Simulation summary

When CO on TiN(111) capped by 1 ML F in the N lattice sites of the next layer (intact molecule, surface coverage 1.08 nm^-2) is calculated with RPBE (remark: an idealized termination; a bond of the surface opens), the shortest bond from adsorbate C to surface Ti is 1.89 Å.